Computed values

| Compound | Space group | Case | Method | Result |
|---|---|---|---|---|
| ordered Ta$_{0.5}$Nb$_{0.5}$As$_{0.5}$P$_{0.5}$ | Cm | - | PBE | DOS within ~0.2 eV of E$_{F}$ 0.160 states/eV per atom |
| Pd2Cu | Cmcm | at 8 GPa | PBEsol | DOS within ~0.2 eV of E$_{F}$ 0.902 states/eV per atom |
| Zr$_{2}$CSi | Pmmn | - | PBE | DOS within ~0.2 eV of E$_{F}$ 0.274 states/eV per atom |
| HfNbO4 | R-3m | -3% biaxial strain in the (0001) plane | PBEsol | DOS within ~0.2 eV of E$_{F}$ 0.747 states/eV per atom; strain energy E$_{s}$ 17.10 meV/atom; ⟨σ$_{∥}$⟩ (tension positive) -9.969 GPa |
| Fe$_{3}$Co$_{2}$ | I4/mmm | +2.25% (001) biaxial strain, out-of-plane dimension fixed | revPBE | DOS within ~0.2 eV of E$_{F}$ 0.616 states/eV per atom; spin polarisation of the electronic states near the Fermi level -52.96 %; maximum local spin moment 2.824 μB |
| BaTaO$_{3}$ | Pm-3m | - | r2SCAN | DOS within ~0.2 eV of E$_{F}$ 0.236 states/eV per atom |
| MoTiS$_{4}$ | Cmmm | - | GFN1-xTB (tight binding) | DOS within ~0.2 eV of E$_{F}$ 1.373 states/eV per atom |
| FeCoNiAl | P4mm | - | PBEsol | DOS within ~0.2 eV of E$_{F}$ 0.918 states/eV per atom; ⟨v$_{F}$⟩ 2.301 10⁵ m/s; spin polarisation of the electronic states near the Fermi level -59.85 %; maximum local spin moment 2.751 μB |